Computed values

formula, space group, theory, result
Fe4Co, R-3m, r2SCAN, single-crystal elastic constant C11 347 GPa; single-crystal elastic constant C12 124 GPa; single-crystal elastic constant C13 119 GPa; single-crystal elastic constant C33 304 GPa; single-crystal elastic constant C44 90.7 GPa; single-crystal elastic constant C14 -32.3 GPa
LT-Mg2NiH4, -, r2SCAN, single-crystal elastic constant C11 98.2 GPa; single-crystal elastic constant C12 29.0 GPa; single-crystal elastic constant C13 26.6 GPa; single-crystal elastic constant C22 126 GPa; single-crystal elastic constant C23 35.3 GPa; single-crystal elastic constant C33 119 GPa
Ba3Cu2As4, C2/m, r2SCAN+rVV10, single-crystal elastic constant C46 0.0 GPa
C14H15NO2, P-1, r2SCAN+rVV10, single-crystal elastic constant C44 7.9 GPa; single-crystal elastic constant C55 2.0 GPa; single-crystal elastic constant C66 2.4 GPa; single-crystal elastic constant C14 1.4 GPa; single-crystal elastic constant C15 1.6 GPa; single-crystal elastic constant C16 -0.5 GPa